Simulation summary

Within optB88-vdW, a neutral vacancy on the Ni sublattice in NiSi2 (Fm-3m, no. 225) (Si-rich case, periodic cell with 24 atoms) (remark: doubtful: it includes the strain energy of another functional's geometry) is found to have an E_form of 1.07 eV.
wurtzite MgTe was studied in hybrid DFT (HSE06), where its theoretical widest gap in the density of states around EF equals 3.183 eV and its theoretical E_LUMO − E_HOMO equals 3.183 eV. In the lab, MgTe (P63mc) shows a band gap of 3.49 eV (β, wurtzite, direct).
Within DFT (PBE), the (110) surface of InN (F-43m) (7.1 Å film) is found to have an EA of 4.65 eV. When InN (P63mc) is measured, the electron affinity is 5.8 eV (approximate).
The (11-20) surface of WC-type NbN (4.4-Å-thick slab) was studied in r2SCAN+rVV10, where its electronic DOS in a window of about ±0.2 eV centered on the Fermi energy equals 0.746 states/eV per atom.
The (001) surface of TiGe2O6 (C2, no. 5) (17.3-Å-thick slab) was studied in hybrid DFT (HSE06), where its EA equals 3.62 eV.
TaMoS4 (C2/m, no. 12) was studied in PBE+D3(BJ), where its avg. interlayer spacing equals 5.963 angstrom.
Within DFT (r2SCAN), the (0001) surface of C40 CrSi2 (P6222) (4.2 Å film) is found to have an E_surf of 1.76 J m-2.
Within r2SCAN+SOC, the (100) surface of TiW (Cmmm) (4.7 Å film) is found to have an electronic DOS in a window of about ±0.2 eV centered on the Fermi energy of 1.017 states/eV per atom.
Within SCAN, the (11-20) surface of SnGeSi4 (P3m1) (8.1 Å film, hydrogen-capped) is found to have a theoretical E_gap of 1.42 eV.
InGaAlSb2As (Pm, no. 6) was studied in DFT (r2SCAN), where its energy of mixing ΔE_mix (reference states: InGaAlAs3 and InGaAlSb3, both in space group Pm) equals 35.44 meV atom⁻¹.
The (010) surface of MgZn2O3 (Imm2) (19.6 Å film) was studied in PBE+D3 (remark: doubtful: it includes the strain energy of another functional's geometry), where its E_surf equals 1.19 J m-2.
Within DFT (PBE), the (11-20) surface of In3Al2PAs4 (R3m, no. 160) (4.2-Å-thick slab) is found to have an ionisation energy of 5.37 eV.